First-principles data

## rhombohedral NbS3Se3Sn2 (space group R3), at 6 GPa
DFT-HSE06 results
remark: doubtful: the average over energy may be far from the value at the Fermi level itself, and can even change the other way
density of states N(E) averaged over approximately E_F ± 0.2 eV: 0.176 states/eV per atom

## tetragonal As3Ir4La2Mn (space group P-4m2)
MGGAC results
remark: not the ground state
density of states N(E) averaged over approximately E_F ± 0.2 eV: 0.414 states/eV per atom
spin polarization near the Fermi level: -16.71 %
largest atomic spin magnetic moment: 3.709 μ_B

## GdZnSi (space group P-6m2)
DFT-HSE06 results
theoretical E_gap: 0.00 eV

## triclinic Br2CuFeI2 (space group P1)
SCAN+rVV10 results
magnetization M: 0.00 μB per atom